Calculated properties

- TiSi2 in Cmcm, no. 63, C bound to the Ti vacancy, C adjacent to 3 Si and 2 Ti, including the cost of creating the vacancy, CH4 as C source with H2 as by-product, elemental reservoir for the removed Ti: DFT-r2SCAN (remark: not checked against measurements) E_sol (no ZPE) 6.08 eV, E_sol (with ZPE) 5.54 eV
- reaction of HCl with GeH(SiH3)2–OH (model compound for SiGe) that cleaves the Ge–O linkage in aqueous solution, 1 M pre-complexed etchant, +3 explicit H2O, associative route: ωB97M-V/C-PCM//B3LYP-D4 (remark: this method missed its lab check) ΔG(separated reactants → reactant complex) at 25 °C 5.9 kJ/mol, ΔG(separated reactants → TS1) for Ge-Cl formation with 2 H transfers at 25 °C 15.8 kJ/mol, G(adduct intermediate) − G(separated reactants) at 25 °C -22.9 kJ/mol, ΔG of the product complex vs. separated reactants (25 °C) -21.0 kJ/mol
- Cr solute at the (11-24)[1-100] symmetrical tilt grain boundary in hcp Ru, A = 0.65 nm² per solute: DFT-r2SCAN (remark: only its sign was checked against measurements; the host has moments that may be an artifact) change in Griffith work of interfacial separation per solute atom (Rice-Wang, negative if embrittling), solute at the energetically preferred site on either fracture surface -0.44 eV, Δ(2γ_int), solute at its most stable site on either fracture surface -0.11 J/m2
- Si-rich hydrogenated amorphous silicon nitride (a-SiN:H, 13 at.% H, Si52N56H16 supercell), reaction Si-Si + NH3 → Si-NH2 + H-Si of one molecule with one Si-Si bond, at one 2.36 Å bond picked as typical, with the attacked Si bonded to 1 H, 2 N and 1 Si, and the leaving Si to 3 N and 1 Si at angles of 104°, 107° and 116° to the bond, at the transition state: r2SCAN+rVV10 (remark: the glass is a bond-switching model) imaginary frequency (rest of the glass fixed) 1008 cm⁻¹, distance between the attacked and leaving Si atoms 3.25 Å, d(Si–N) between the attacked atom and the N from the molecule 1.72 Å, interatomic distance between the reacting molecule's N and the migrating H 1.22 Å, distance of the transferred hydrogen atom from the leaving silicon atom 1.96 Å
- Si(100)-2×1 with the dangling bond of every dimer atom saturated by one H, etch step (*Si)2(*SiH)SiH → the surface without it + SiH2(g) (SiH2 leaving, with its neighbour's H), in-plane cell area of 1.18 nm²: RPBE//r2SCAN+rVV10 (remark: r2SCAN+rVV10 missed its lab check on barriers; for the first to leave a perfect terrace; the products lie above the transition state; the saddle covers only part of the step) activation energy 2.59 eV, overall E_a (max. rise from any state to a later one, incl. desorption) 5.69 eV
- porous carbon-doped oxide (SiCOH) with a methyl-to-silicon ratio of 2:3 (Si27C18O45H54 supercell), reaction Si-CH3 + H2S → Si-SH + CH4 of one molecule with one Si-CH3 bond, at one 1.84 Å bond picked as typical, with the attacked Si bonded to O at 1.62, O at 1.62, O at 1.64 and C at 1.84 Å, and the leaving C to H at 1.09, H at 1.09, H at 1.10 and Si at 1.84 Å at angles of 111°, 111° and 111° to the bond, with the molecule beside it, before it reacts: r2SCAN+rVV10 (remark: the glass is a bond-switching model) Bader charge on the attacked Si atom 3.15 e, leaving C Bader charge -0.77 e, q_Bader(S of the molecule) 0.03 e, Bader charge on the transferred H atom -0.01 e
- O interstitial near the amorphous HfO2/amorphous In2O3 interface, 2.3 Å from interface 2 in a-In2O3, coordinated by 1 In and 1 O in the +2 charge state and by 3 In in the -2 charge state: HISS (remark: one site in one model; the defect moves or rebonds away from this site; not converged with the cell's size; its depth differs with its charge; the same calculation in HSE06 missed its lab check) spacing of the (q/q−1) and (q+1/q) charge transition levels, U_eff = ε(q/q−1) − ε(q+1/q), at q = 0 0.96 eV, spacing of the (q/q−1) and (q+1/q) charge transition levels, U_eff = ε(q/q−1) − ε(q+1/q), at q = -1 -0.74 eV
- Rh in Fm-3m, in uniaxial strain normal to (110), lateral lattice held: DFT-r2SCAN (remark: run without spin, though a magnetic state lies lower at the highest stress) minimum phonon frequency over q-points commensurate with a small supercell at a tensile strain of 6% (excluding acoustic modes at Γ, imaginary given as negative) 2.65 THz, minimum phonon frequency over q-points commensurate with a small supercell at a tensile strain of 9% (excluding acoustic modes at Γ, imaginary given as negative) 1.69 THz
- ordered Hf0.5Zr0.5O2 in Pc, no. 7, Ta dopant on a Hf site, M_tot = 2 μ_B at q = -1, M_tot = 1 μ_B at q = -2: HISS (remark: one charge is never the lowest (negative U); the carrier changes its orbital on the way; from an extrapolated curve; such barriers missed their lab check, and real ones can be far lower) electron capture barrier E_b (classical, CCD, initial charge state q = -1) 0.53 eV, Marcus electron-capture barrier, q = -1 0.33 eV
- a Si dangling bond (backed by two Si and one O) near the interface of HfO2 on Si(001), 0.6 Å into the Si from interface 2, the lower (001) face of Si against HfO2, total charge 0, reaction: Si• + H2O → Si-OH + H: DFT-HSE06 (remark: one path at one site in one model; the released atom ends up bonded, not free; an end point may not be fully relaxed; more than one step, with one saddle converged; the path dips below its start; not checked against measurements) ΔE‡ (forward) 0.89 eV
- antiferrodistortive TiSrO3, Hg dopant on a Ti site, spin-polarized, total moment 1 μB at charge state +1 and 0 μB at charge state 0, not the lowest-energy structure but a metastable one at charge state +1: DFT-HSE06 (remark: one charge is never the lowest (negative U); depends on the cell's size; may include a distortion of the host itself; from an extrapolated curve; such barriers missed their lab check, and real ones can be far lower) classical barrier to hole trapping by the defect in charge state 0, from configuration-coordinate curves 0.00 eV
- non-crystalline InGaZnO4, H atom (of a hydroxyl; nearest O at 0.978 and 1.76 Å; its O has In at 2.05 Å (which has 6 O), In at 2.12 Å (6 O)) at interstitial H (charge +1; as a hydroxyl; nearest metals Ga at 2.3 Å, In at 2.5 Å, Zn at 2.5 Å, In at 2.8 Å and In at 3.4 Å): DFT-r2SCAN (remark: such values missed their lab check, which had only other elements; a learned potential made the glass; includes a lasting rearrangement of the glass) electric quadrupole coupling constant C_Q of the ²H nucleus 0.245 MHz, η_Q 0.10